{"formula": "ramanite-(Cs) (CsB5O6(OH)4·2H2O)", "xc": "r2SCAN+rVV10", "shear modulus [GPa]": 8.0, "Young's modulus [GPa]": 21.9, "Poisson ratio": 0.36, "density [g/cm³]": 2.33, "hydrostatic bulk modulus [GPa]": 23.2, "universal anisotropy index": 12}
{"formula": "tetragonal Y2Pt4In3Sn", "sg": "P-4m2", "xc": "r²SCAN", "width of hyperbolic range [eV]": 0.00, "mean interband ε2 from 800 to 2500 nm": 39}